DFT results

DFT (r2SCAN) gives a Ga atom (bonded to 4 O; 3.51 Å from the defect) at an O vacancy (charge +2; the missing O was bonded to 2 In, 1 Ga and 1 Zn; nearest metals Ga at 1.6 Å, Zn at 1.9 Å, In at 2.5 Å, In at 2.7 Å and In at 3.3 Å) in In-Ga-Zn oxide (amorphous, 2:1:2 metal atomic ratio) (remark: such values missed their lab check; a learned potential made the glass; includes a lasting rearrangement of the glass) a ⁷¹Ga quadrupolar coupling constant C_Q of -8.8 MHz and a quadrupole asymmetry parameter η of 0.70.
hybrid DFT (HSE06) gives B on Si's site next to Se on Si's site in diamond cubic Si [Fd-3m] (in its lowest form at each charge) an algebraically smallest eigenvalue of Pij, the elastic dipole tensor, in the +1 charge state with EF at the valence-band edge (positive if the crystal expands) of -7.9 eV, a middle of the three eigenvalues of the elastic dipole P, charge state q = +1, Fermi level pinned at the VBM, P > 0 for expansion of -7.9 eV and a maximum principal elastic dipole, charge +1, EF − E_VBM = 0 (positive for expansion) of -4.9 eV.
DFT (PBEsol) gives P(Pt) in Pt (platinum) [Fm-3m, no. 225] (remark: this method missed its lab check) a defect relaxation volume of 0.2 Å³, a rate of change of formation energy with (111) in-plane biaxial tensile strain of -2 meV/%, a minimum ∂E_form/∂ε over orientations, uniaxial tension along [100] with lateral relaxation of -30 meV/% and a strain derivative of the defect formation energy for uniaxial stress along [100] (tensile strain positive), maximum over defect orientations of 14 meV/%.
hybrid DFT (HSE06) gives Al on Si's site next to interstitial K in α-quartz SiO2 [P3221] (in its lowest form at each charge) (remark: depends on the cell's size; not checked against measurements) an algebraically smallest eigenvalue of Pij, the elastic dipole tensor, in the 0 charge state (positive if the crystal expands) of 5.9 eV, a middle principal value of the elastic dipole tensor Pij at q = 0 (positive = expands the crystal) of 7.0 eV and an elastic dipole tensor, max. principal value (q = 0, > 0 for expansion) of 13.0 eV.
DFT (r2SCAN) predicts that Sb_i in amorphous AlN (net charge +3, mean of per-cell minimum-energy sites) (remark: a learned potential made the glass) has a net Bader charge of Sb of 1.39 e and a net spin moment of 0.0 μB.
HSE06 + a hydrogenic model with r2SCAN's band mass gives Se on Sb's site in zinc-blende InSb [F-43m] (remark: an unsure finite-size correction; spin-orbit coupling matters here, and is left out; this method missed its lab check) a (+/0) level relative to the valence band maximum of 0.36 eV and a (+/0) level's depth below the conduction band minimum of 0.00 eV.
HISS gives oxygen vacancy near the interface of (0001)-oriented GaN with Al2SiO5 (5.0 Å into the amorphous Al2SiO5 from interface 1, the Ga face, (0001), of GaN against Al2SiO5, at a site bonded to 2 Al + 1 Si, Fermi level at the VBM of GaN, against O2 molecules) (remark: one site in one model; not converged with the cell's size; a lower structure may be missing; not checked against measurements) a formation energy (q = +2) of -0.20 eV.
HISS predicts that a complex of one oxygen vacancy and 2 fluorine atoms near the interface of amorphous SiO2 with the β-Ga2O3(-201) substrate (1.0 Å deep, β-Ga2O3 side of interface 1) (remark: one site in one model; not checked against measurements) has a passivation reaction energy (negative if exothermic) exchanging atoms with F2 molecules (Fermi level at mid-gap of β-Ga2O3) of -6.58 eV and a passivation reaction energy (negative if exothermic) from 2 HF, releasing H2 (Fermi level at mid-gap of β-Ga2O3) of -0.50 eV.